Simulation summary

GeSi₈C₃ (P3m1)
functional: GGA-PBE
density of states within about 0.4 eV of the Fermi level: 0.212 states/eV per atom

GeSi2C2Sn (P3m1), (11-20) surface, 5.2 Å film
functional: PET-OMAD-S (machine-learned potential)
surface energy: 1.13 J/m²

zinc blende cadmium telluride, (110) surface plane, 11.7-Å-thick slab
functional: GGA-PBE
surface energy: 0.21 J/m²

titanium monosilicide (Cmmm), (100) surface plane, 3.7-Å-thick slab
functional: DFT-LDA
remark: doubtful: it includes the strain energy of another functional's geometry
surface energy: 2.03 J/m²

Ru-Sn compound RuSn₂ (I4/mcm), (101) surface plane, 6.4-Å-thick slab
functional: GGA-PBEsol
work function: 4.49 eV

MoOS (Cmmm)
functional: GGA-PBE
volume: 14.5 Å³ per atom

cesium lead cadmium chloride (Cs₂PbCdCl₆) (P4/mmm), selenium-on-chlorine substitution (Se(Cl)) (next to 1 Cd and 1 Pb), sublattice concentration 1/24
functional: GGA-PBE
lattice constant a: 7.788 Å
lattice constant c: 5.633 Å
mean distance from the doped site to its 2 nearest neighbours: 2.791 Å
change in volume per atom: 0.953 %

ordered Mg₀.₅Zn₀.₅O (R-3m), (10-10) surface plane, 3.5-Å-thick slab
functional: GGA-PBE
electron affinity: 4.10 eV

MoSeTe, sheet
functional: PBE+SOC
computed band gap: 1.13 eV

SbVSe₄ (Imma), (110) surface plane, 5.2-Å-thick slab
functional: GGA-PBEsol
mean distance to the nearest neighbour: 2.391 Å
distance between the film's outermost nuclei: 3.123 Å
shortest distance between two atoms: 2.309 Å

GeSiO4 (C2221)
functional: r²SCAN
volume: 14.3 Å³ per atom

tin copper oxide (SnCuO₂) (P4mm), ultrathin sheet, number of layers: 2
functional: DFT-LDA
remark: doubtful
density of states within about 0.2 eV of the Fermi level: 0.269 states/eV per atom